Computed values

Formula & Space group & Functional & Result & experiment \\
\hline
MgAl2TiO6 & P21, No. 4 & r²SCAN & density 3.73 g/cm³; energy above competing phases 24 meV/atom; cohesive energy 6.31 eV/atom & - \\
Ti2W3Ni & P4/mmm, No. 123 & BEEF-vdW & density 12.70 g/cm³; energy above competing phases 36 meV/atom; states at Fermi level 0.70 per eV per atom & - \\
In2MoO5 & P21/c, No. 14 & r²SCAN+U & density 6.94 g/cm³; energy above competing phases 78 meV/atom & - \\
RbTc4O8 & I4/m, No. 87 & r²SCAN & density 6.18 g/cm³; energy above competing phases 3 meV/atom; cohesive energy 5.39 eV/atom; states at Fermi level 0.18 per eV per atom & - \\
LaNi2O3(NO2) & P21, No. 4 & r²SCAN+U & density 5.48 g/cm³; energy above competing phases 90 meV/atom & - \\
TmWO3(PO4) & P-1, No. 2 & r²SCAN+rVV10 & density 6.68 g/cm³; energy above competing phases 74 meV/atom & - \\
Ag3Zn3Sn2S6 & I-43m, No. 217 & r²SCAN+rVV10 & density 5.45 g/cm³; cohesive energy 3.46 eV/atom & - \\
Co2N & Pnnm & r²SCAN & density 7.97 g/cm³; cohesive energy 4.56 eV/atom; states at Fermi level 0.299 per eV per atom & density 7.66 g/cm³ (X-ray density) \\